Calculated properties

3R-silver gallium oxide, N substituting for O, 1 in 14 | PBEsol+D3(BJ) (remark: doubtful: the moment doesn't fit the electron count, so bands are partly filled on this k-mesh) | total magnetization of the cell: 0.773 μB | max. atomic spin moment m<sub>s</sub>: 0.107 μB
Pd<sub>2</sub>LiBi in P4/mmm, tetragonal | PBEsol | elastic constant C<sub>44</sub>: 30.85 GPa
Ti3SnSi4S16 in I-4m2 | PBE0 | computed E<sub>g</sub>: 2.3 eV
2H-WSSe in P63mc | r2SCAN+rVV10 | m<sub>e</sub>*: 0.51 mₑ
Cs<sub>2</sub>MnHF<sub>5</sub> in I4mm, tetragonal | HSE06 | magnetic moment per atom: 0.3 μB/atom
titanium dioxide(B) in C2/m, monoclinic, (1 0 0) slab, 17.3 Å film | HSE06 | computed E<sub>g</sub>: 4.4 eV; vs lab value: TiO2 (TiO2 (B), C2/m): band gap = 3.0 eV (n-type)
NaNCO in R3m, rhombohedral, (11-20) slab, 3.5 Å film | LDA | computed E<sub>g</sub>: 5.0 eV
Ag2CuSn in P21/m, Pb substituting for Ag (11-fold site), under -1.2% of biaxial strain in the (001) plane (on the ordered crystal's own axes), 6.25% Pb | PBE | lattice constant a: 4.907 angstrom | b-axis lattice constant: 4.604 angstrom | length of lattice vector c: 6.521 angstrom | mean distance between the dopant and its 11 nearest neighbours: 3.101 angstrom | change in average atomic volume: 3.297 %
InSb<sub>3</sub>Se<sub>3</sub>TeS<sub>2</sub>, ultrathin sheet | PBEsol (remark: doubtful) | E<sub>vac</sub> − E<sub>CBM</sub>: 4.7 eV
Na<sub>4</sub>TiP<sub>2</sub>O<sub>9</sub> in Cmme, orthorhombic, Mg substituting for Na (site 1 of 3), 1 in 8 | PBEsol | lattice constant a: 7.039 angstrom | b-axis lattice constant: 15.53 angstrom | length of lattice vector c: 7.461 angstrom | mean distance between the dopant and its 4 nearest neighbours: 2.106 angstrom | change in average atomic volume: -1.965 %
CrSi2-type tantalum digermanide, (0001) slab, 11.2 Å film | PBE (remark: doubtful: it includes the strain energy of another functional's geometry) | surface energy: 1.7 J/m²
4H-germanium, substitutional In (site 1 of 2), 1 in 32 | r2SCAN | lattice constant a: 4.018 angstrom | length of lattice vector c: 13.24 angstrom | mean distance between the dopant and its 4 nearest neighbours: 2.559 angstrom | change in average atomic volume: 1.472 %
HfZr<sub>2</sub>Ti<sub>2</sub>N<sub>5</sub> in R-3m, rhombohedral, C substituting for N (next to 6 Ti), 6.67% C | PBEsol | density of states within about 0.4 eV of the Fermi energy: 0.340 states/eV per atom
CoCuSi<sub>2</sub> in Pmn2<sub>1</sub>, orthorhombic, (1 0 0) slab, 5.1 Å film | LDA (remark: doubtful: it includes the strain energy of another functional's geometry) | surface energy: 1.9 J/m²
Sb<sub>2</sub>InP<sub>3</sub> in P-6m2, hexagonal, (11-20) slab, 9.2 Å film | PBE+D3(BJ) | density of states within about 0.2 eV of the Fermi energy: 0.313 states/eV per atom
rock-salt LaTe in Fm-3m | MS2 | density of states within about 0.2 eV of the Fermi energy: 0.645 states/eV per atom | mean Fermi velocity ⟨v<sub>F</sub>⟩: 6.993 10⁵ m/s
rock-salt hafnium nitride in Fm-3m, cubic, (0 0 1) slab, 11.3 Å film | PBE+rVV10L | E<sub>vac</sub> − E<sub>F</sub>: 2.4 eV; vs lab value: HfN (Fm-3m): work function = 3.7 eV
Co<sub>2</sub>PtCu<sub>4</sub> in R3m, rhombohedral, under -3.6% of biaxial strain in the (0001) plane | PBEsol | lattice constant a: 2.485 angstrom | length of lattice vector c: 44.41 angstrom
Na<sub>2</sub>MgC<sub>2</sub>O<sub>6</sub> in R-3, rhombohedral, P substituting for O, 1 in 24 | PBE | total magnetization of the cell: 1 μB | max. atomic spin moment m<sub>s</sub>: 0.186 μB
post-perovskite CaRhO<sub>3</sub>, N substituting for O (4-fold site), 5.56% N | PBEsol | density of states within about 0.4 eV of the Fermi energy: 0.492 states/eV per atom | electron spin polarization in an energy window around E<sub>F</sub>: -6.47 % | total magnetization of the cell: 1.476 μB | max. atomic spin moment m<sub>s</sub>: 0.211 μB
GeSi<sub>2</sub>C<sub>2</sub>Sn in I-4m2, tetragonal, neutral native C interstitial, 54-atom cell, from the pure elements | PBEsol | defect formation energy: 2.4 eV
Ge2Si3 in Cm, As substituting for Si (site 4 of 6), 1 in 18 | GFN1-xTB (tight binding) | computed max. energy gap near E<sub>F</sub>: 0.393 eV | computed E<sub>LUMO</sub> − E<sub>HOMO</sub>: 0.000 eV
AgAl in P-6m2, hexagonal, (11-20) slab, 8.8 Å film | PBEsol | E<sub>vac</sub> − E<sub>F</sub>: 4.2 eV
PbO-type iron telluride, ultrathin sheet, 1 layer | optB88-vdW (remark: doubtful) | density of states within about 0.2 eV of the Fermi energy: 0.561 states/eV per atom | electron spin polarization in an energy window around E<sub>F</sub>: -1.42 %